Simulation summary

compound & space group & method & result \\
\hline
CmTeCl & #129 & r2SCAN+rVV10 & density-of-states mass of conduction electrons 0.24 m_e; conduction-band effective DOS at 300 K 2.9e+18 cm^-3; separation between the lowest conduction band and the next one of the same spin 1.24 eV; spin splitting between the conduction band edges 0.41 eV; hole effective mass 0.37 m_e; m$_h$* (DOS) 0.73 m_e \\
VCoNiPt & Pmmm & r2SCAN & imaginary part of the interband dielectric function at 3 eV 20; imaginary part of the interband dielectric function at 5 eV 6.1 \\
YRh$_2$Pd$_3$ & #65 & r2SCAN & imaginary part of the interband dielectric function at 3 eV 12; imaginary part of the interband dielectric function at 5 eV 6.6 \\
VPd$_4$Al & #123 & r2SCAN & plasma frequency 4.39 eV; rms electron group velocity at E$_F$ 4.05 ×10⁵ m/s; resistivity–mean free path product (ρλ) 11.8 ×10⁻¹⁶ Ω m²; minimum plasma frequency 3.22 eV; max. plasma freq. 4.87 eV; resistivity scaling figure of merit ρλ for the best axis 9.61 ×10⁻¹⁶ Ω m² \\
NiCu$_5$ & #12 & r2SCAN & N(E$_F$) 0.40 per eV per atom \\
MnNbTe2 & Cmce & r2SCAN+rVV10 & Bader volume averaged over Mn sites 12.6 Å^3; Bader volume averaged over Nb sites 16.4 Å^3; Bader volume averaged over Te sites 34.9 Å^3 \\
Y$_4$Ag$_3$Zn & #25 & r2SCAN & resistivity–mean free path product along the worst axis 24.9 ×10⁻¹⁶ Ω m²; current spin polarization 3 % \\
Li3PrSb2 & P-3m1, #164 & r2SCAN & elastic modulus c$_{11}$ 97.8 GPa; elastic modulus c$_{12}$ 17.2 GPa; elastic modulus c$_{13}$ 19.6 GPa; elastic modulus c$_{33}$ 92.0 GPa; elastic modulus c$_{44}$ 35.2 GPa; elastic modulus c$_{14}$ -17.1 GPa \\